DFT results

compound	symmetry	theory	mixing energy relative to V2O5 and Nb2O5 in the P21/m structure [meV per atom]
niobium vanadium oxide Nb3VO10	Pm, no. 6	r2SCAN+D3(BJ)	27.45